Crystal  Case  Functional  Remark  Result
nitrogen-on-oxygen substitutional defect in amorphous indium-gallium-zinc oxide (In:Ga:Zn molar ratio of 2:1:1)  on O site, pre-defect bond distances to Ga/In/In = 1.87/2.10/2.25 Å, EC − EF = 0, w.r.t. ½N2 and ½O2  DD-PBE0  a learned potential made the glass; not checked against measurements, and a related check on crystals missed; a single hole may be bound too weakly; one site in one model  formation energy (charge 0) 4.50 eV
dissociation of an isolated YH2(NH2) molecule into YH(NH2) and H⁻ upon capture of a free electron  -  B2GP-PLYP-D3(BJ)//ωB97X-D3(BJ)  not checked against measurements  thermochemical threshold energy at 0 K 2.45 eV
three-coordinated Si dangling-bond site (all three neighbours Si) near the interface of HfO2/SiO2 on a Si(001) substrate  0.4 Å into the Si from interface 1, the upper (001) face of Si against SiO2, total charge +1, reaction: Si-H + H in a bond of the channel → bare Si + H2  r2SCAN  one path at one site in one model; the same calculation in HSE06 missed its lab check  energy of the initial state relative to the neutral dangling bond alone, H2 in the gas and a hole at the valence edge of Si -0.17 eV; energy of the transition state relative to the neutral dangling bond alone, H2 in the gas and a hole at the valence edge of Si 0.70 eV; energy of the final state relative to the neutral dangling bond alone, H2 in the gas and a hole at the valence edge of Si 0.16 eV
low-density a-InGaZnO4 (ρ = 4.75 g/cm³)  O atom (neighbours Zn at 1.97 Å (which has 3 O), Zn at 2.11 Å (3 O), In at 2.15 Å (5 O), In at 2.16 Å (5 O); 2.72 Å from the defect) at an O vacancy holding one H (charge +1; as H on metal; the missing O was bonded to 1 In and 3 Zn; nearest metals Zn at 1.9 Å, In at 1.9 Å, Zn at 2.0 Å, Zn at 3.1 Å and Zn at 3.2 Å)  HSE06 on r2SCAN geometries  such values missed their lab check; a learned potential made the glass  quadrupole coupling C_Q of ¹⁷O 2.63 MHz; field-gradient asymmetry η 0.58
the gas-phase reaction AlCpCl2 → AlCl2 + Cp  -  ωB97M(2)//PBE0-D3(BJ)  not checked against measurements  reaction enthalpy at 298 K 342.3 kJ/mol
gaseous GaH3(NMe3)  name: trihydrido(trimethylamine)gallium  ωB97M-V//ωB97X-D3(BJ)  -  H 1s share of the orbital emptied by vertical ionization 66 %; Ga 4p share of the orbital emptied by vertical ionization 28 %; root-mean-square radius of the orbital emptied by vertical ionization 1.8 Å
clean Si(001)-2×1  band of the rock of SiH2 bonded to two Si (mixed with the wag of H bonded to two Si; motion of the slab's own bonds; one mode per cell) at the reacting site after the step Si2H6(g) → Si2H5* + H* (at the two atoms of one dimer (bare Si and bare Si)), 2.4 nm² cell  rev-vdW-DF2  not checked against measurements; the product may have lower forms  infrared intensity (per cell, field normal to the surface) 1.8 km/mol
a-Al2O3 functionalized with OH at 7.2 groups/nm²  F atom (in F5Mo; bonded to Mo; one of 4 alike) of reacted MoF6 (split into F5MoO (with O from the slab, with no bond to the surface) and F (on Al)), adsorbate coverage of 0.90 per nm²  PBEsol ΔSCF on r2SCAN+rVV10 geometries  its lab check passed, but had no case like this; one small patch, and a learned potential made the glass; the surface is metastable, as it has a lower form; includes a rearrangement of the slab; other products may be lower  core-level F 1s binding energy (from the vacuum level of the adsorbate-free surface, calibrated to one measured line) 690.45 eV
defective monoclinic ZrO2 (P21/c) containing non-charge-compensated O vacancies, 1.56% of O sites  Zr32O63 cell, energetically most favorable orientation of this phase when held to the polar phase's (001) plane at 0% equibiaxial strain  LDA  not checked against measurements  mean static permittivity (at fixed strain) 19.6; static permittivity normal to the film (at fixed strain, with its long axis along the film's normal and its twofold axis in the film's plane) 16.0; mean optical permittivity 5.57; lowest principal static permittivity (at fixed strain) 15.8; middle principal static permittivity (at fixed strain) 20.8; highest principal static permittivity (at fixed strain) 22.2
the reaction NH2* + O* → NH* + OH* on Ru(10-15)  -  rev-vdW-DF2  -  N-H distance in the transition state (breaking bond) 1.46 Å; H-O distance in the transition state (forming bond) 1.13 Å; magnitude of the transition state's imaginary frequency (rigid slab) 732 cm-1; net Bader charge on the adsorbate in the transition state -1.16 e; zero-point correction to the forward barrier -0.15 eV
Mo(C6H6)2 on partially silylated alpha-cristobalite SiO2(101) with 2.4 OSiMe3 and 2.4 OH per nm²  non-dissociative adsorption, θ = 0.61 nm⁻²  r2SCAN+rVV10  one of several forms of this termination  shortest nonbonded distance from adsorbate Mo to surface H 3.37 Å; largest change in Mo-C bond length on adsorption 0.016 Å
self-trapped holes (a peroxide at charge +2) in amorphous In-Ga-Zn oxide (In:Ga:Zn = 3:1:1)  on atoms within a few Å of an O site at the top of the valence band, originally bonded to Zn at 1.93 Å, In at 2.15 Å, In at 2.22 Å, In at 2.26 Å, Fermi level at the conduction band minimum, against the perfect film  HISS  a learned potential made the glass; not checked against measurements, and a related check on crystals missed; a single hole may be bound too weakly; one site in one model; includes a lasting rearrangement of the glass  formation energy (charge +1) 2.69 eV
gaseous ZrF3(NMe2)  name: (dimethylamido)trifluorozirconium  ωB97M-V//ωB97X-D3(BJ)  -  N 2p share of the orbital emptied by vertical ionization 65 %; H 1s share of the orbital emptied by vertical ionization 17 %; Zr 4d share of the orbital emptied by vertical ionization 9 %; C 2p share of the orbital emptied by vertical ionization 4 %; root-mean-square radius of the orbital emptied by vertical ionization 1.6 Å
solid Ru(cod)(acac)2  molecular crystal, sp. gr. P21/c, Z(primitive) = 4  r2SCAN-D4//rev-vdW-DF2  the same calculation in rev-vdW-DF2 missed its lab check on differences between like compounds  static sublimation energy (no vibrations) 117.0 kJ/mol; sublimation enthalpy at 298 K (estimated as the static energy minus 2RT) 112.1 kJ/mol; D4 dispersion part of the static sublimation energy 78.7 kJ/mol
hydrogenated amorphous silicon carbide (SiC:H) with 42% H (modelled as Si40C44H60)  reaction Si-CH3 + HCl → Si-Cl + CH4 of one molecule with one Si-CH3 bond, at one 1.88 Å bond picked for a low transition state and as typical, with the attacked Si bonded to 4 C, and the leaving C to 3 H and 1 Si at angles of 106°, 108° and 120° to the bond  r2SCAN+rVV10  this method missed its lab check on reaction energies; the glass is a bond-switching model  free energy of reaction (each gas at 1 bar, with the by-product removed to the gas, 25 °C) -1.21 eV; free energy of reaction (each gas at 1 bar, with the by-product removed to the gas, 400 °C) -1.18 eV; free energy of reaction (each gas at 1 bar, with the by-product removed to the gas, 900 °C) -1.12 eV
gaseous RuCl2(CO)3⁻  doublet, anion of: tricarbonyldichlororuthenium  ωB97X-D3(BJ)  -  largest C-Ru-Cl angle 165 degrees; Cl-Ru-Cl angle 91 degrees